Computed values

HSE06 gives Ta$_2$WVTe$_8$ (P3m1, No. 156) (biaxially strained by -0.8% in the (0001) plane) (remark: doubtful: the k-mesh, or the interpolation on it, may be too coarse) a total magnetic moment per atom of 0.17 μB/atom.
HSE06 predicts that SiMnSe$_4$ (C2/m, No. 12) (same cell size and shape as TiMnSe$_4$) has a total magnetic moment per atom of 0.50 μB/atom.